{"compound": "Hg6TeS3Se2", "system": "two-dimensional structure", "method": "r2SCAN", "remark": "doubtful", "CBM depth below vacuum [eV]": 4.86}
{"compound": "GeSbGaTe4", "system": "sheet", "method": "r2SCAN+rVV10", "remark": "doubtful", "CBM depth below vacuum [eV]": 4.65}
{"compound": "diantimony trisulfide", "system": "two-dimensional structure, -0.8% uniaxial strain along a shortest lattice vector", "method": "TPSS", "CBM depth below vacuum [eV]": 4.00}
{"compound": "Al2SeS", "system": "sheet", "method": "PBEsol", "CBM depth below vacuum [eV]": 4.04}
{"compound": "SnSeTe", "system": "two-dimensional structure, +1% biaxial strain in its plane", "method": "r2SCAN+rVV10", "CBM depth below vacuum [eV]": 5.67}
{"compound": "Hf2S3Se", "system": "two-dimensional structure", "method": "HSE06", "CBM depth below vacuum [eV]": 4.92}
{"compound": "cadmium dichloride", "system": "two-dimensional structure", "method": "LDA", "CBM depth below vacuum [eV]": 4.31}
{"compound": "titanium disulphide", "system": "two-dimensional structure", "method": "rSCAN", "CBM depth below vacuum [eV]": 5.81}
{"compound": "plutonium(III) iodide", "system": "two-dimensional structure", "method": "LDA+U+SOC", "CBM depth below vacuum [eV]": 4.16}
{"compound": "MgCl2", "system": "sheet", "method": "HSE06", "CBM depth below vacuum [eV]": 1.74}
{"compound": "SnInBiTe4", "system": "two-dimensional structure, +3% uniaxial strain along a shortest lattice vector", "method": "PBEsol", "remark": "doubtful", "CBM depth below vacuum [eV]": 4.87}
{"compound": "WMo2S6", "system": "two-dimensional structure, +3% biaxial strain in its plane", "method": "PBEsol", "CBM depth below vacuum [eV]": 4.63}